We ran ωB97M-V//ωB97X-D3(BJ) on the gas-phase dissociation Sn(OH)(OiPr)⁻ → Sn(OiPr) + OH⁻ (remark: not checked against measurements) and found that its 0 K dissociation energy is 3.00 eV. When the unimolecular decomposition TiH2⁻ → H + TiH⁻ in vacuum is calculated with ωB97M-V//ωB97X-D3(BJ) (remark: not checked against measurements; a ground state's spin is unsure), the 0 K dissociation energy is 2.62 eV. We ran ωB97M-V//ωB97X-D3(BJ) on the dissociation of gas-phase TiClBr2⁺ into TiClBr⁺ and Br (remark: not checked against measurements; unsure, as CCSD(T) disagrees) and found that its 0 K dissociation energy is 2.69 eV. When the gas-phase dissociation Ir(hfac)(C2H4)⁺ → Ir(hfac)⁺ + C2H4 (hfac: hexafluoroacetylacetonato) is calculated with ωB97M-V//ωB97X-D3(BJ) (remark: not checked against measurements), the 0 K dissociation energy is 2.61 eV. We ran ωB97M-V//ωB97X-D3(BJ) on the dissociation of gaseous Ru(OH)2⁻ into Ru(OH) and OH⁻ (remark: not checked against measurements) and found that its 0 K dissociation energy is 3.74 eV. When the gas-phase dissociation AlH3(thf)⁻ (in loosely held pieces) → AlH2(thf) + H⁻ (thf: tetrahydrofuran) is calculated with ωB97M-V//ωB97X-D3(BJ) (remark: not checked against measurements; the ion is at best metastable; a dipole-bound anion wouldn't show in this basis), the 0 K dissociation energy is 2.51 eV. When cleavage of free Ir(C2H4)(CO)⁺ into Ir(C2H4) and CO with the charge remaining on Ir(C2H4) is calculated with ωB97M-V//ωB97X-D3(BJ) (remark: not checked against measurements), the 0 K dissociation energy is 1.94 eV. We ran ωB97M-V//ωB97X-D3(BJ) on the gas-phase dissociation TaMe4⁺ → TaMe3⁺ + CH3 (remark: not checked against measurements) and found that its 0 K dissociation energy is 3.57 eV. When the gas-phase dissociation ZrCl3(acac)⁻ → ZrCl3⁻ + acac (acac: acetylacetonato) is calculated with ωB97M-V//ωB97X-D3(BJ) (remark: not checked against measurements; a ground state's spin is unsure), the 0 K dissociation energy is 5.41 eV. When the gas-phase dissociation MnCp(OH)⁺ → MnCp + OH⁺ is calculated with ωB97M-V//ωB97X-D3(BJ) (remark: not checked against measurements), the 0 K dissociation energy is 9.47 eV. When the gas-phase dissociation Ru(Me-amd)2⁻ → Ru(Me-amd) + Me-amd⁻ (Me-amd: N,N'-dimethylacetamidinato) is calculated with ωB97M-V//ωB97X-D3(BJ) (remark: not checked against measurements; the double hybrid and the other functionals disagree; a ground state's spin is unsure; more diffuse functions might bind the anion more), the 0 K dissociation energy is 2.93 eV. When the gas-phase dissociation MoSF4⁻ → MoSF3 + F⁻ is calculated with ωB97M-V//ωB97X-D3(BJ) (remark: not checked against measurements), the 0 K dissociation energy is 4.29 eV.